Calculated properties

| Crystal | System | Functional | Remark | Result |
|---|---|---|---|---|
| wurtzite aluminum nitride | O-vacancy pair (O(N)–V(N)), charge -1, spin 1/2, about Cs symmetry, nucleus: N with 4 Al at 1.88 to 2.01 Å, 2.01 Å from the atom with the most spin, mean of 2 alike | HSE06 | - | ¹⁴N isotropic hyperfine coupling constant 19.5 MHz; b(¹⁴N) in A∥ = a + 2b 1.59 MHz; ¹⁴N quadrupole coupling constant e²qQ/h 0.65 MHz; quadrupolar asymmetry parameter η_Q 0.78; atomic spin population (Voronoi partitioning) 0.037 electrons; s-orbital spin population in the atom's PAW sphere 0.006 electrons |
| beta-silicon nitride | O-vacancy pair (O(N)–V(N)), charge +1, spin 1/2, on the N site with 3 Si at a mean 1.73 Å and the N site with 3 Si at a mean 1.74 Å, about Cs symmetry, nucleus: N with 3 Si at 1.75 to 1.77 Å, 3.89 Å from the atom with the most spin | PBEsol on HSE06 geometries | this charge is never the stable one | ¹⁴N isotropic hyperfine coupling constant 3.15 MHz; b(¹⁴N) in A∥ = a + 2b 0.31 MHz; ¹⁴N quadrupole coupling constant e²qQ/h -2.37 MHz; atomic spin population (Voronoi partitioning) 0.004 electrons |
| wurtzite gallium nitride | N-on-Ga antisite (N(Ga)), charge +1, spin 1/2, about C3v symmetry, nucleus: N with 1 N at 1.45 Å and 3 Ga at 2.04 to 2.14 Å, 1.45 Å from the atom with the most spin, mean of 3 alike | DD-PBE0 on HSE06 geometries | - | ¹⁴N isotropic hyperfine coupling constant 1.77 MHz; b(¹⁴N) in A∥ = a + 2b 3.17 MHz; ¹⁴N quadrupole coupling constant e²qQ/h 5.33 MHz; atomic spin population (Voronoi partitioning) 0.048 electrons |